Simulation summary

a-InGaZnO (In:Ga:Zn = 2:1:1) with one O atom replaced by N (first shell of the O site before the defect is introduced: Ga at 1.79 Å, Zn at 1.93 Å, In at 2.08 Å) was studied in DD-PBE0 (remark: a learned potential made the glass; not checked against measurements, and a related check on crystals missed; a single hole may be bound too weakly; one site in one model), where its (+/0) CTL below the CBM equals 0.97 eV, its (0/−) CTL below the CBM equals 0.39 eV, its (+/0) CTL above the VBM equals 2.24 eV and its (0/−) CTL above the VBM equals 2.81 eV.
F on O's site in amorphous In-Zn oxide (In:Zn = 1:3) (at an O site originally bonded to Zn at 1.95 Å, Zn at 2.00 Å, Zn at 2.03 Å, In at 2.05 Å) was studied in HISS (remark: a learned potential made the glass; not checked against measurements; one site in one model; includes a lasting rearrangement of the glass), where its (+/−) CTL below the CBM equals -1.03 eV.
Within HSE06 (relaxed in HSE06), O interstitial in amorphous In-Ga-Zn-O (In:Ga:Zn = 10:1:1) (site hosting a peroxo group at defect charge 0, one O bound to two In (2.13, 2.20 Å) and the other to three In (2.14, 2.29, 2.47 Å)) (remark: a learned potential made the glass; not checked against measurements, and a related check on crystals missed; one site in one model) is found to have a (0/−) CTL below the CBM of 0.72 eV, a (−/2−) CTL below the CBM of 0.84 eV, a (0/2−) CTL above the VBM of 1.39 eV, a (0/−) CTL above the VBM of 1.46 eV and a (−/2−) CTL above the VBM of 1.33 eV.
O interstitial in low-density amorphous InGaZnO4 (4.75 g/cm³) (site with a peroxo group for q = 0, binding Ga (1.91 Å) and In (2.21 Å) through one O, Zn (2.06 Å) and In (2.22 Å) through the other) was studied in r2SCAN (remark: a learned potential made the glass; not checked against measurements, and a related check on crystals missed; the RPA puts such levels lower in energy; one site in one model), where its (0/2−) CTL below the CBM equals 1.00 eV.
one N atom replacing one O atom in amorphous In-Zn oxide (In:Zn atomic ratio 5:1) (at the position of a host O atom formerly bound to In (2.04 Å), In (2.07 Å) and In (2.11 Å)) was studied in DD-PBE0 (remark: a learned potential made the glass; not checked against measurements, and a related check on crystals missed; one site in one model), where its (+/−) CTL below the CBM equals 0.17 eV and its (+/−) CTL above the VBM equals 2.31 eV.
interstitial H in amorphous In-Ga-Zn oxide (In:Ga:Zn = 3:2:1) (mean over samples) was studied in HSE06 (relaxed in HSE06) (remark: a learned potential made the glass; not checked against measurements; the RPA puts such levels lower in energy), where its level depth EC − ε(+1/-1) with each charge at its own most stable site (charge -1 limited to the hydride form) equals -0.92 eV.
a-InGaZnO (In:Ga:Zn = 1:3:2) with one O atom replaced by N (at the position of a host O atom formerly bound to Ga (1.85 Å), Ga (1.87 Å) and Ga (1.89 Å)) was studied in DD-PBE0 (remark: a learned potential made the glass; not checked against measurements, and a related check on crystals missed; one site in one model), where its (+/−) CTL below the CBM equals 1.87 eV and its (+/−) CTL above the VBM equals 1.99 eV.
one F atom replacing one O atom in amorphous In-Zn oxide (In:Zn atomic ratio 1:1) (O site, d(Zn–O) = 1.86, 1.88 Å and d(In–O) = 2.07 Å in the defect-free cell) was studied in r2SCAN (remark: a learned potential made the glass; not checked against measurements; one site in one model; in a larger cell the conduction band may take its electrons), where its (+/−) CTL below the CBM equals -0.80 eV.